Computed values

[r2SCAN+U] BaMn2O(AsO4)2 (C2, monoclinic) (remark: without scattering by spins): lattice thermal conductivity along the a axis at 300 K from the Boltzmann transport equation with r2SCAN+U = 3.81 W m⁻¹ K⁻¹, lattice thermal conductivity along the b axis at 300 K (BTE, r2SCAN+U) = 2.60 W m⁻¹ K⁻¹, c-axis lattice thermal conductivity at 300 K from the Boltzmann transport equation with r2SCAN+U = 2.02 W m⁻¹ K⁻¹, largest principal value of the r2SCAN+U BTE lattice thermal conductivity tensor at 300 K = 3.83 W m⁻¹ K⁻¹, average κ_L at 300 K without isotope scattering (r2SCAN+U, phonon BTE) = 2.81 W m⁻¹ K⁻¹